With PET-MAD-S 1.6 (machine-learned potential), we obtain for Ge<sub>Ga</sub> in GaAl<sub>4</sub>As<sub>2</sub>Sb<sub>3</sub> [I-4m2] (sublattice concentration 1/5) a substitution energy of 1.04 eV.
Calculations on Ga<sub>Cu</sub> in CuPbF<sub>6</sub> [P-1] (sublattice concentration 1/4) with PET-OMat-S (machine-learned potential) yield a substitution energy of -4.45 eV.
With r²SCAN+D3(BJ), we obtain for Mo substituting for W (next to 2 S and 4 Se) in TaW3S5Se3 [Pm] (1 in 6) a substitution energy of -0.34 eV.
With DFT (r2SCAN), we obtain for C<sub>N</sub> (site 4 of 4) in YScN<sub>2</sub> [Cmmm] (sublattice concentration 1/24) a substitution energy of 4.12 eV.
Calculations on Ge<sub>Al</sub> in FeGa<sub>4</sub>Al [I4/mcm] (sublattice concentration 1/4) with DFT (PBEsol) yield a substitution energy of 0.18 eV.
With mBEEF, we obtain for Co substituting for V in VSe [Cmcm] (1 in 16) (remark: doubtful: it includes the strain energy of another functional's geometry) a substitution energy of 1.73 eV.
With r²SCAN+SOC, we obtain for Ta substituting for Sc in Sc2MoSi2 [P4/mbm] (1 in 12) (remark: doubtful: it includes the strain energy of another functional's geometry) a substitution energy of 0.19 eV.
With HSE06+D3(BJ), we obtain for Ta<sub>Hf</sub> (site 2 of 2) in Hf<sub>4</sub>ZrS<sub>10</sub> [P-3m1] (sublattice concentration 1/12) (remark: doubtful: it includes the strain energy of another functional's geometry) a substitution energy of 2.55 eV.
Calculations on Cd<sub>Cu</sub> in L12 Au<sub>3</sub>Cu (sublattice concentration 1/8) with DFT (PBEsol) yield a substitution energy of -0.37 eV.
Calculations on La<sub>Y</sub> in tetragonal YC<sub>2</sub> [I4/mmm] (sublattice concentration 1/8) with DFT (PBEsol) yield a substitution energy of 0.53 eV.
With rev-vdW-DF2, we obtain for Al<sub>Mo</sub> in TaWMo<sub>2</sub>Se<sub>8</sub> [Imm2] (sublattice concentration 1/4) (remark: doubtful: it includes the strain energy of another functional's geometry) a substitution energy of 2.45 eV.
With DFT (PBEsol), we obtain for Cu<sub>Au</sub> in Ba<sub>2</sub>AuZn<sub>3</sub> [Fmmm] (sublattice concentration 1/4) a substitution energy of 1.38 eV.